r²SCAN+rVV10 predicts that MoS2 monolayer contacted by Au(111) has an unrelaxed work of separation W_sep of 0.640 J m-2, an interface distance d of 2.79 Å, a contact work function of 5.25 eV and a change in vacuum level upon adsorption of the 2D material of -0.444 eV.
r²SCAN+rVV10 predicts that Fm-3m Ag(100) on Pm-3m BaMoO3(100) has a work of interfacial separation of 1.39 J m-2, a minimum interfacial distance of 2.45 Å and a work function of Ag minus that of BaMoO3 of 1.06 eV.
r²SCAN+rVV10 predicts that Pm-3m RbCaF3(100) on Amm2 BaTiO3(100) has a work of interfacial separation of 1.19 J m-2, a minimum interfacial distance of 1.99 Å and a dipole potential step across the interface of -1.78 eV.
r²SCAN+rVV10 predicts that I41/amd Sn(110) on P-3m1 MgO2H2(0001) (remark: this method failed a lab check: work of separation) has a work of interfacial separation of 0.259 J m-2.
r²SCAN+rVV10 gives a F-43m InAs(110)/Pnma LaYO3(100) stack, coincidence cell 2 a work of interfacial separation of 1.28 J m-2, a minimum interfacial distance of 2.13 Å and a dipole potential step across the interface of 0.915 eV.
r²SCAN+rVV10 with HSE06 band edges gives P4/nmm NdOCl(001) with an Im-3m Fe(100) overlayer (remark: this method failed a lab check: a barrier's change between two metals on one substrate; 4f levels left out) a Schottky barrier Φ_n of 1.78 eV and a Schottky barrier Φ_p of 4.16 eV.
r²SCAN+rVV10 gives a Fm-3m Ag(111)/F-43m BAs(111)A stack, coincidence cell 3 (remark: this method failed a lab check: work of separation) a work of interfacial separation of 1.53 J m-2.
r2SCAN meta-GGA gives cubic TlS in Fm-3m, cubic (partner: SrTiO3(001), face: (1 0 0)) a work of adhesion to the (001) face of SrTiO3 calculated with the r²SCAN meta-GGA of 0.78 J m-2.
r²SCAN+rVV10 predicts that a R-3m RbHoSe2(10-14)/R-3m RbTbSe2(10-14) stack has a work of interfacial separation of 0.935 J m-2, a minimum interfacial distance of 2.87 Å and a dipole potential step across the interface of 0.0545 eV.
r²SCAN+rVV10 gives a Fm-3m TiN(100)/P4/mmm TiAlN2(110) [rock salt (100)] stack, coincidence cell 2 a work of interfacial separation of 3.47 J m-2, a minimum interfacial distance of 1.98 Å and a work function of TiN minus that of TiAlN2 of 0.334 eV.
r²SCAN+rVV10 predicts that P-3m1 ZrSe2(0001) on F-43m BN(110) has a work of interfacial separation of 0.315 J m-2, a minimum interfacial distance of 3.28 Å and a dipole potential step across the interface of 0.127 eV.
r²SCAN+rVV10 predicts that a P6_3mc InN(11-20)/I4/m Ba2CaWO6(001) stack has a work of interfacial separation of 1.87 J m-2, a minimum interfacial distance of 2.02 Å and a dipole potential step across the interface of 1.09 eV.
r²SCAN with HSE06 band edges predicts that Os on ZnS(110) (remark: this method failed a lab check: a barrier's change between two contacts on one III–V crystal; this method failed a lab check: a barrier's change between two nitrides or other such compounds on Si or Ge) has a Schottky barrier Φ_n of 1.18 eV and a Schottky barrier Φ_p of 2.18 eV.
r²SCAN+rVV10 gives a Fm-3m Au(100)/Pm-3m CsPbBr3(100) stack a minimum interfacial distance of 2.82 Å and a dipole potential step across the interface of 0.486 eV.
r²SCAN+rVV10 with HSE06 band edges predicts that P-3m1 MgI2(0001) with an I4_1/amd Sn(110) overlayer (remark: this method failed a lab check: a barrier's change between two metals on one substrate) has a Schottky barrier Φ_n of 1.76 eV and a Schottky barrier Φ_p of 2.38 eV.
r²SCAN+rVV10 gives a R-3c AlF3(10-11)/R-3c CaCO3(0001) stack, coincidence cell 2 a work of interfacial separation of 2.04 J m-2, a minimum interfacial distance of 1.95 Å and a dipole potential step across the interface of 2.78 eV.
r²SCAN+rVV10 gives Fm-3m KBr(100) on I4/mmm Sr4As2O(001) a work of interfacial separation of 0.670 J m-2, a minimum interfacial distance of 3.07 Å and a dipole potential step across the interface of -0.522 eV.
HSE06 + spin-orbit coupling gives AlP/In0.25Al0.75P on In0.25Al0.75P(001) a conduction band offset E_c(In0.25Al0.75P) − E_c(AlP) of 0.240 eV, a valence band offset E_v(AlP) − E_v(In0.25Al0.75P) of -0.0885 eV, a theoretical bandgap of AlP of 2.04 eV and a theoretical bandgap of In0.25Al0.75P of 2.20 eV.
r²SCAN+rVV10 with HSE06 band edges predicts that the Fm-3m Li2S(110)/P-4m2 AlInP2(112) [zincblende (110)] interface has a valence band offset E_v(Li2S) − E_v(AlInP2) of -1.61 eV and a conduction band offset E_c(Li2S) − E_c(AlInP2) of 0.530 eV.
r2SCAN meta-GGA predicts that cubic HfTi3N in Pm-3m, cubic has a total magnetic moment per atom of 0.0 μ_B/atom.
r²SCAN+rVV10 with HSE06 band edges predicts that P6_3mc CdS(11-20) with a Pnma Co2Si(100) overlayer (remark: this method failed a lab check: a barrier's change between two metals on one substrate) has a Schottky barrier Φ_n of 0.117 eV and a Schottky barrier Φ_p of 2.07 eV.
r²SCAN+rVV10 gives F-43m GaAs(100) on Amm2 BaTiO3(100), fit 2 a work of interfacial separation of 1.32 J m-2, a minimum interfacial distance of 1.87 Å and a dipole potential step across the interface of 0.155 eV.
r2SCAN meta-GGA gives FeSb2 in Pnnm a formation energy of 0.1 eV atom⁻¹. In the lab, it shows a formation enthalpy of -15.1 kJ/mol (298 K).
r²SCAN+rVV10 gives a Fm-3m BaTe(100)/R-3m SrZrN2(10-14) stack a work of interfacial separation of 0.584 J m-2, a minimum interfacial distance of 2.94 Å and a dipole potential step across the interface of 0.630 eV.
r²SCAN+rVV10 with HSE06 band edges predicts that the P-3m1 MgO2H2(0001)/R-3m B6O(0001) interface has a valence band offset E_v(MgO2H2) − E_v(B6O) of 1.17 eV and a conduction band offset E_c(MgO2H2) − E_c(B6O) of 4.91 eV.
HSE06 + spin-orbit coupling gives In0.25Ga0.75As/MgS on GaAs(110) a valence band offset E_v(In0.25Ga0.75As) − E_v(MgS) of 2.80 eV, a theoretical bandgap of In0.25Ga0.75As of 0.976 eV and a theoretical bandgap of MgS of 4.53 eV.
r²SCAN+rVV10 with HSE06 band edges gives the Fm-3m CaF2(110)/R3c BiAlO3(11-20) interface a valence band offset E_v(CaF2) − E_v(BiAlO3) of -2.16 eV and a conduction band offset E_c(CaF2) − E_c(BiAlO3) of 3.66 eV.
r²SCAN+rVV10 predicts that a Pm-3m Ca3PN(100)/I4/mmm Ca4As2O(001) stack, coincidence cell 2 has a work of interfacial separation of 1.17 J m-2, a minimum interfacial distance of 2.22 Å and a dipole potential step across the interface of -0.148 eV.
r²SCAN+rVV10 gives a P6_3/mmc Ti(0001)/Pna2_1 ZnSiN2(120) stack (remark: this method failed a lab check: work of separation) a work of interfacial separation of 3.90 J m-2.
r²SCAN+rVV10 gives a P4/nmm WO3(001)/R-3 La4Ti3O12(10-14) stack a work of interfacial separation of 1.61 J m-2, a minimum interfacial distance of 1.94 Å and a dipole potential step across the interface of 1.82 eV.
HSE06 + spin-orbit coupling predicts that In0.625Ga0.375As0.5625P0.4375/In0.9375Ga0.0625P on InP(001) has a conduction band offset E_c(In0.9375Ga0.0625P) − E_c(In0.625Ga0.375As0.5625P0.4375) of 0.163 eV, a valence band offset E_v(In0.625Ga0.375As0.5625P0.4375) − E_v(In0.9375Ga0.0625P) of 0.287 eV, a theoretical bandgap of In0.625Ga0.375As0.5625P0.4375 of 0.915 eV and a theoretical bandgap of In0.9375Ga0.0625P of 1.36 eV.
r²SCAN+rVV10 predicts that a P6_222 TaGe2(10-10)/P2_1/c HfO2(10-1) stack has a minimum interfacial distance of 1.93 Å and a dipole potential step across the interface of 0.518 eV.